Simulation summary

At the r2SCAN on r2SCAN+rVV10 geometries level, a C atom (in C4F6, which has no bond to the surface; bonded to F and 2 C; one of 2 alike) of reacted octafluorocyclobutane (split into C4F6 (with no bond to the surface) and 2 × F (on Si)) on bare Si(100), with buckled dimers (p(2×2)) (coverage 0.85 per nm²) (remark: other products may be lower) shows a Bader charge of C (ground state) of 0.70 e. At the r2SCAN on r2SCAN+rVV10 geometries level, a C atom (in C4H12NSi; bonded to 3 H and C; one of 3 alike) of the adsorbed product of the step O-H* + SiH2(NHtBu)2 → O-SiH2(NHtBu)* + tBuNH2 on OH-terminated α-cristobalite SiO₂(101) bearing 4.9 single Si–OH groups per square nanometer (surface coverage 0.61 nm⁻²) (remark: the product may have lower forms) shows a Bader charge of C (ground state) of 0.02 e, a Bader charge of C (with the core hole, counting its charge) of -1.10 e, an adsorbate's gain of Bader electrons with the core hole (which overstates the charge transfer) of 0.07 and a range of the initial-state C 1s shifts over the like atoms (highest less lowest) of 0.22 eV. At the r2SCAN on r2SCAN+rVV10 geometries level, a C atom (in C7H9Ru; bonded to 2 H and 2 C) of the adsorbed product of the step O-H* + Ru(EtCp)(dmpd) → O-Ru(EtCp)* + Hdmpd (dmpd = 2,4-dimethylpentadienyl) on hydroxylated monoclinic HfO₂(-111) surface (2.3 terminal OH/nm², 2.3 bridging OH/nm²) (surface coverage 0.76 nm⁻²) (remark: the product may have lower forms) shows a Bader charge of C (ground state) of 0.06 e, a Bader charge of C (with the core hole, counting its charge) of -1.07 e and an adsorbate's gain of Bader electrons with the core hole (which overstates the charge transfer) of 0.17. According to r2SCAN on r2SCAN+rVV10 geometries, a C atom (in C6H5S; bonded to H and 2 C, and to Mo of the surface; C-C 1.43 to 1.44 Å, C-surface Mo 2.55 Å; one of 2 alike) of reacted PhSH (split into C6H5S (on Mo) and H (on Mo)) on adsorbate-free Mo (110) facet (surface coverage 0.89 nm⁻²) (remark: other products may be lower) has a Bader charge of C (ground state) of -0.18 e, a Bader charge of C (with the core hole, counting its charge) of -1.25 e, an adsorbate's gain of Bader electrons with the core hole (which overstates the charge transfer) of 0.85 and a range of the initial-state C 1s shifts over the like atoms (highest less lowest) of 0.05 eV. According to r2SCAN on r2SCAN+rVV10 geometries, a C atom (bonded to 2 H, N and C; one of 2 alike) of intact adsorbed trimethyl(pyrrolidino)silane on bare TiN(100) (coverage 0.86 per nm²) has a Bader charge of C (ground state) of 0.36 e and a range of the initial-state C 1s shifts over the like atoms (highest less lowest) of 0.11 eV. At the r2SCAN on r2SCAN+rVV10 geometries level, a C atom (bonded to 3 H and C; one of 4 alike) of gaseous bis(1-dimethylamino-2-methyl-2-propoxo)nickel (Ni(dmamp)2) (in the isolated-molecule limit) shows a Bader charge of C (ground state) of 0.02 e and a Bader charge of C (with the core hole, counting its charge) of -1.09 e. According to r2SCAN on r2SCAN+rVV10 geometries, a C atom (bonded to 3 H and C; C-C 1.52 Å) of intact adsorbed Ru(EtCp)2 on adsorbate-free Ir (111) facet (surface coverage 0.98 nm⁻²) (remark: partly dissociated, with a bond stretched by over 18%; at best metastable, as a reacted form is lower; the hole is probably overscreened in this small cell) has a Bader charge of C (with the core hole, counting its charge) of -1.12 e and an adsorbate's gain of Bader electrons with the core hole (which overstates the charge transfer) of 0.36. According to r2SCAN on r2SCAN+rVV10 geometries, a C atom (bonded to 3 H and N; one of 8 alike) of intact adsorbed Zr(NMe2)4 on bare NiAl(110) surface (surface coverage 1.08 nm⁻²) has a Bader charge of C (ground state) of 0.32 e, a Bader charge of C (with the core hole, counting its charge) of -0.81 e, an adsorbate's gain of Bader electrons with the core hole (which overstates the charge transfer) of 0.48 and a range of the initial-state C 1s shifts over the like atoms (highest less lowest) of 0.50 eV. According to r²SCAN, a pair made of C substituting for Si and a H interstitial defect in beta-silicon nitride (charge -1, atom: C with 1 H at 1.09 Å and 3 N at 1.48 to 1.54 Å, part of the defect) has a Bader charge of C (ground state) of 0.92 e. According to r2SCAN on r2SCAN+rVV10 geometries, a C atom (bonded to O and Co, and to 3 Ru of the surface; one of 2 alike) of intact adsorbed CoCp(CO)2 on adsorbate-free Ru (0001) facet (surface coverage 0.99 nm⁻²) (remark: at best metastable, as a reacted form is lower) has a Bader charge of C (ground state) of 0.41 e, a Bader charge of C (with the core hole, counting its charge) of -0.29 e and an adsorbate's gain of Bader electrons with the core hole (which overstates the charge transfer) of 1.10. According to r2SCAN on r2SCAN+rVV10 geometries, a C atom (bonded to 3 H and Al) of intact adsorbed AlMeCl2 on a-Al₂O₃ (7.2 OH/nm²) (surface coverage 0.90 nm⁻²) (remark: one small patch, and a learned potential made the glass; the surface is metastable, as it has a lower form) has a Bader charge of C (ground state) of -0.68 e, a Bader charge of C (with the core hole, counting its charge) of -1.39 e and an adsorbate's gain of Bader electrons with the core hole (which overstates the charge transfer) of 0.08. At the r²SCAN level, As on Si's site next to interstitial O in 4H-SiC (space group P63mc) (4H polytype, charge +1, on the Si site with 4 C at 1.88 to 1.89 Å and the C site with 4 Si at 1.88 to 1.90 Å, atom: C with 1 O at 1.38 Å, 2 Si at 1.85 to 1.89 Å and 1 As at 1.89 Å, 1.4 Å from the defect) shows a Bader charge of C (ground state) of -1.00 e and a change in the Bader charge of C (from the perfect crystal) of 1.73 e. According to r2SCAN on r2SCAN+rVV10 geometries, a C atom (in C6H15NSi; bonded to 3 H and C; one of 4 alike) of reacted SiH3(NiPr2) (split into C6H16NSi (on N and Ta) and H (on Ta)) on adsorbate-free cubic-phase TaN(100) with structural distortion (surface coverage 0.65 nm⁻²) (remark: the thin slab distorts; the surface is metastable, as it has a lower form; other products may be lower; the hole is probably overscreened in this small cell) has a Bader charge of C (with the core hole, counting its charge) of -1.09 e and an adsorbate's gain of Bader electrons with the core hole (which overstates the charge transfer) of 0.44. At the r2SCAN on r2SCAN+rVV10 geometries level, a C atom (in C2H5; bonded to 2 H and C, and to Si of the surface; one of 2 alike) of reacted GaEt3 (split into C2H5Ga (on Ni) and 2 × C2H5 (on Si)) on bare NiSi(010), in the setting Pnma, whose b is the shortest axis (coverage 0.89 per nm²) (remark: the thin slab distorts; the surface is metastable, as it has a lower form; other products may be lower) shows a Bader charge of C (ground state) of -0.67 e, a Bader charge of C (with the core hole, counting its charge) of -1.37 e, an adsorbate's gain of Bader electrons with the core hole (which overstates the charge transfer) of 0.54 and a range of the initial-state C 1s shifts over the like atoms (highest less lowest) of 0.13 eV. According to r2SCAN on r2SCAN+rVV10 geometries, a C atom (bonded to 2 H, O and C) of intact adsorbed BuOH on adsorbate-free Cu (111) facet (surface coverage 1.14 nm⁻²) has a Bader charge of C (ground state) of 0.45 e, a Bader charge of C (with the core hole, counting its charge) of -0.63 e and an adsorbate's gain of Bader electrons with the core hole (which overstates the charge transfer) of 0.39.